Simulation summary

* triclinic PbRb2O2 in P-1: r²SCAN+rVV10 elastic constant (C24) -1.8 GPa, elastic constant (C25) 0.6 GPa, elastic constant (C26) 0.2 GPa, elastic constant (C34) 5.3 GPa, elastic constant (C35) 0.7 GPa, elastic constant (C36) -0.9 GPa
* orthorhombic Zn2PtIr2MgY3 in Amm2: r²SCAN interband ε2 (0.5 eV) 59, interband ε2 (0.75 eV) 46, interband ε2 (1 eV) 39, interband ε2 (1.25 eV) 36, interband ε2 (1.5 eV) 35, interband ε2 (2 eV) 18
* tetragonal Pt4Hf3Sb4 in I-42m: HSE calculated least direct gap 1.93 eV, calculated band gap with spin-orbit coupling 1.14 eV, calculated least direct gap with spin-orbit coupling 1.79 eV
* tetragonal YLiAsH in P4/nmm: r²SCAN + spin-orbit coupling valence split off energy 0.25 eV, valence spin splitting 0.00 meV, valence spin splitting coefficient α 0.00 eV Å, conduction spin splitting 0.00 meV, conduction spin splitting coefficient α 0.00 eV Å
* orthorhombic Ti3LiN4 in Cmmm: r²SCAN calculated band gap 0.00 eV
* tetragonal Rb2TeI6 in P4/mnc: r²SCAN + spin-orbit coupling valence spin splitting 0.00 meV, valence spin splitting coefficient α 0.00 eV Å, conduction spin splitting 0.00 meV, conduction spin splitting coefficient α 0.00 eV Å
* tetragonal Pt14TiMg in P4/mmm: r²SCAN absorption of a small sphere in water (400 to 700 nm) 11 μm²/μm³, absorption of a small sphere in water (700 to 1350 nm) 2.8 μm²/μm³
* monoclinic C10H8BrN in P2_1/c: r²SCAN+rVV10 distance to the next valence band 0.00 eV